Simulation summary

We ran GGA-PBEsol on Ta5C2N3 [Cm] and found that its density of states within about 0.4 eV of the Fermi level is 0.451 states/eV per atom.

We ran MS-PBEl on the point defect B_Pt in moncheite (PtTe2) (1/18 substitution) (remark: doubtful: it includes the strain energy of another functional's geometry) and found that its substitution energy is 3.2 eV.